First-principles data

Q: What does r2SCAN+rVV10//rev-vdW-DF2 give for the reaction Rh(Me-amd)(CO)2* → Rh(Me-amd)(CO)* + CO* on Rh(111) precovered with 10.2 H per nm² (1.57 nm² cell, Me-amd: N,N'-dimethylacetamidinate) (remark: the same calculation in rev-vdW-DF2 missed its lab check on clean surfaces' barriers; a ligand is bound by another atom than usual; the slab's lower magnetic state isn't used)?
A: The activation barrier from the adsorbed reactant is 0.20 eV.